Computed values

crystal	system	functional	remark	result
amorphous phase of InGaZnO4 (3 K/ps quench)	Ga atom (bonded to 5 O; 3.58 Å from the defect) at an O vacancy (charge 0; the missing O was bonded to 3 In; nearest metals In at 1.7 Å, In at 2.1 Å, In at 2.4 Å, Ga at 2.9 Å and Ga at 3.5 Å)	r2SCAN meta-GGA	such values missed their lab check; a learned potential made the glass; the sign means little, as η is near 1	⁷¹Ga quadrupole coupling constant (C_Q) 7.3 MHz; quadrupolar asymmetry parameter ηQ 0.99
non-crystalline In–Ga–Zn oxide with [In]:[Ga]:[Zn] = 2:3:1	Ga atom (bonded to 5 O at 1.86 to 2.12 Å), quenched sample no. 1, free of defects	r2SCAN with semicore states	such values missed their lab check; a learned potential made the glass	⁷¹Ga quadrupole coupling constant (C_Q) 9.9 MHz
amorphous In-Ga-Zn oxide (In:Ga:Zn = 1:3:6)	Ga atom (bonded to 4 O; 3.37 Å from the defect) at an O vacancy holding one H (charge +1; as H on metal; the missing O was bonded to 1 In, 1 Ga and 1 Zn; nearest metals Ga at 2.0 Å, Zn at 2.3 Å, In at 2.7 Å, Zn at 3.3 Å and Zn at 3.5 Å)	LAK on r2SCAN geometries	such values missed their lab check; a learned potential made the glass; includes a lasting rearrangement of the glass	⁷¹Ga quadrupole coupling constant (C_Q) 10.7 MHz
amorphous In-Ga-Zn oxide (In:Ga:Zn = 1:2:1)	Ga atom (bonded to 5 O at 1.85 to 1.98 Å), defect-free, quenched sample 3	LAK on r2SCAN geometries	such values missed their lab check; a learned potential made the glass; the sign means little, as η is near 1	⁷¹Ga quadrupole coupling constant (C_Q) 12.5 MHz
a-GaZnO (Ga:Zn = 5:1)	Ga atom (bonded to 4 O at 1.82 to 1.85 Å), quenched sample no. 2, free of defects	HSE06 on r2SCAN geometries	such values missed their lab check; a learned potential made the glass	⁷¹Ga quadrupole coupling constant (C_Q) 12.2 MHz
non-crystalline In–Ga–Zn oxide with [In]:[Ga]:[Zn] = 3:1:2	Ga atom (bonded to 4 O; 3.76 Å from the defect) at an O vacancy holding one H (charge +1; as H on metal; the missing O was bonded to 4 In; nearest metals In at 2.0 Å, In at 2.3 Å, In at 2.4 Å, In at 2.4 Å and In at 3.4 Å)	HSE06 on r2SCAN geometries	such values missed their lab check; a learned potential made the glass; the structure isn't a minimum in HSE06; includes a lasting rearrangement of the glass	⁷¹Ga quadrupole coupling constant (C_Q) -18.3 MHz
a-GaZnO (Ga:Zn = 1:1)	Ga atom (bonded to 4 O; 3.11 Å from the defect) at interstitial H (charge -1; as H on metal; nearest metals Zn at 1.6 Å, Ga at 2.6 Å, Zn at 2.6 Å, Zn at 3.0 Å and Ga at 3.1 Å)	LAK on r2SCAN geometries	such values missed their lab check; a learned potential made the glass; usually not the lowest form at this charge; the sign means little, as η is near 1	⁷¹Ga quadrupole coupling constant (C_Q) 19.4 MHz
non-crystalline In–Ga–Zn oxide with [In]:[Ga]:[Zn] = 1:3:2	Ga atom (bonded to 5 O; 3.98 Å from the defect) at interstitial H (charge -1; as H on metal; nearest metals Zn at 1.8 Å, In at 1.8 Å, Ga at 2.6 Å, Zn at 2.9 Å and Zn at 3.0 Å)	r2SCAN meta-GGA	such values missed their lab check; a learned potential made the glass; usually not the lowest form at this charge	⁷¹Ga quadrupole coupling constant (C_Q) -14.7 MHz; quadrupolar asymmetry parameter ηQ 0.11
non-crystalline In–Ga–Zn oxide with [In]:[Ga]:[Zn] = 1:1:4	Ga atom (bonded to 4 O; 3.28 Å from the defect) at interstitial H (charge -1; as H on metal; nearest metals Ga at 1.5 Å, In at 2.3 Å, Zn at 2.5 Å, Zn at 2.5 Å and Zn at 3.1 Å)	HSE06 on r2SCAN geometries	such values missed their lab check; a learned potential made the glass; usually not the lowest form at this charge; includes a lasting rearrangement of the glass	⁷¹Ga quadrupole coupling constant (C_Q) 10.8 MHz
amorphous-phase Ga2O3	Ga atom (bonded to 4 O at 1.82 to 1.89 Å) (the higher in coupling of 2 such), quenched sample no. 3, free of defects	r2SCAN meta-GGA	such values missed their lab check; a learned potential made the glass	⁷¹Ga quadrupole coupling constant (C_Q) 24.2 MHz; quadrupolar asymmetry parameter ηQ 0.60
amorphous In-Ga-Zn oxide (In:Ga:Zn = 10:1:1)	Ga atom (bonded to 5 O; 3.99 Å from the defect) at an O vacancy holding one H (charge -1; as H on metal; the missing O was bonded to 3 In and 1 Zn; nearest metals In at 1.7 Å, In at 2.0 Å, In at 2.3 Å, In at 3.5 Å and In at 3.9 Å)	HSE06 on r2SCAN geometries	such values missed their lab check; a learned potential made the glass; it may ionize in a larger cell; metals trap two of the electrons, and in HSE06 such forms are almost never as stable as charge +1	⁷¹Ga quadrupole coupling constant (C_Q) 16.8 MHz
non-crystalline In–Ga–Zn oxide with [In]:[Ga]:[Zn] = 1:4:1	Ga atom (bonded to 5 O; 3.56 Å from the defect) at interstitial H (charge +1; as a hydroxyl; nearest metals Ga at 2.3 Å, Zn at 2.5 Å, Ga at 2.5 Å, Ga at 2.5 Å and Zn at 2.8 Å)	LAK on r2SCAN geometries	such values missed their lab check; a learned potential made the glass	⁷¹Ga quadrupole coupling constant (C_Q) -14.1 MHz
a-GaZnO (Ga:Zn = 2:1)	Ga atom (bonded to 4 O at 1.80 to 1.90 Å), quenched sample no. 2, free of defects	HSE06 on r2SCAN geometries	such values missed their lab check; a learned potential made the glass	⁷¹Ga quadrupole coupling constant (C_Q) -16.6 MHz
amorphous In-Ga-Zn oxide (In:Ga:Zn = 2:1:1)	Ga atom (bonded to 5 O; 2.94 Å from the defect) at interstitial H (charge -1; as a hydroxyl; nearest metals In at 2.7 Å, In at 2.8 Å, In at 2.9 Å, Ga at 2.9 Å and Ga at 2.9 Å)	HSE06 on r2SCAN geometries	such values missed their lab check; a learned potential made the glass; metals trap two of the electrons, and in HSE06 such forms are almost never as stable as charge +1; includes a lasting rearrangement of the glass	⁷¹Ga quadrupole coupling constant (C_Q) 12.1 MHz
amorphous In-Ga oxide (In:Ga = 3:1)	Ga atom (bonded to 4 O; 2.77 Å from the defect) at an O vacancy holding two H (charge 0; as two H on metals; the missing O was bonded to 1 In and 2 Ga; nearest metals Ga at 1.9 Å, Ga at 2.0 Å, In at 2.3 Å, In at 3.2 Å and Ga at 3.2 Å)	HSE06 on r2SCAN geometries	such values missed their lab check; a learned potential made the glass	⁷¹Ga quadrupole coupling constant (C_Q) 21.2 MHz
non-crystalline In–Ga–Zn oxide with [In]:[Ga]:[Zn] = 2:2:1	Ga atom (bonded to 4 O at 1.81 to 1.87 Å) (the lower in coupling of 2 such), quenched sample no. 8, free of defects	LAK on r2SCAN geometries	such values missed their lab check; a learned potential made the glass	⁷¹Ga quadrupole coupling constant (C_Q) -16.9 MHz
a-InGaO (In:Ga = 1:5)	Ga atom (with a share of the trapped electrons; neighbours O at 1.92, 1.95 and 2.20 Å; nearest metal Ga at 2.81 Å; 1.52 Å from the defect) at an O vacancy holding one H (charge -1; as H on metal; the missing O was bonded to 1 In and 3 Ga; nearest metals Ga at 1.5 Å, Ga at 2.1 Å, Ga at 2.1 Å, In at 2.3 Å and In at 3.5 Å)	LAK on r2SCAN geometries	such values missed their lab check; a learned potential made the glass; metals trap two of the electrons, and in HSE06 such forms are almost never as stable as charge +1; the sign means little, as η is near 1	⁷¹Ga quadrupole coupling constant (C_Q) -21.6 MHz; quadrupolar asymmetry parameter ηQ 0.90
non-crystalline In–Ga–Zn oxide with [In]:[Ga]:[Zn] = 4:1:1	Ga atom (with a share of the trapped electrons; neighbours O at 1.88, 1.89 and 1.98 Å; nearest metal In at 2.66 Å; 1.42 Å from the defect) at an O vacancy (charge 0; the missing O was bonded to 1 In and 2 Ga; nearest metals Ga at 1.4 Å, In at 1.9 Å, Ga at 2.0 Å, In at 3.5 Å and In at 3.6 Å)	LAK on r2SCAN geometries	such values missed their lab check; a learned potential made the glass	⁷¹Ga quadrupole coupling constant (C_Q) 16.7 MHz; quadrupolar asymmetry parameter ηQ 0.54
a-InGaO (In:Ga = 1:1)	Ga atom (bonded to 4 O; to 5 O without the defect; 2.38 Å from the defect) at interstitial H (charge +1; as a hydroxyl; nearest metals Ga at 2.4 Å, In at 2.7 Å, In at 2.8 Å, Ga at 3.1 Å and Ga at 3.3 Å)	LAK on r2SCAN geometries	such values missed their lab check; a learned potential made the glass	⁷¹Ga quadrupole coupling constant (C_Q) -15.2 MHz
amorphous In-Ga-Zn oxide (In:Ga:Zn = 1:1:2)	Ga atom (bonded to 4 O; 3.53 Å from the defect) at interstitial H (charge -1; as H on metal; nearest metals Zn at 1.7 Å, Zn at 1.8 Å, Ga at 2.2 Å, Zn at 2.9 Å and Zn at 3.1 Å)	LAK on r2SCAN geometries	such values missed their lab check; a learned potential made the glass; usually not the lowest form at this charge; includes a lasting rearrangement of the glass	⁷¹Ga quadrupole coupling constant (C_Q) 23.0 MHz
a-InGaO (In:Ga = 1:2)	Ga atom (bonded to 4 O; to 5 O without the defect; 2.64 Å from the defect) at interstitial H (charge +1; as a hydroxyl; nearest metals Ga at 2.5 Å, Ga at 2.6 Å, In at 2.7 Å, Ga at 2.7 Å and In at 2.9 Å)	r2SCAN meta-GGA	such values missed their lab check; a learned potential made the glass; includes a lasting rearrangement of the glass; the sign means little, as η is near 1	⁷¹Ga quadrupole coupling constant (C_Q) 13.6 MHz; quadrupolar asymmetry parameter ηQ 0.97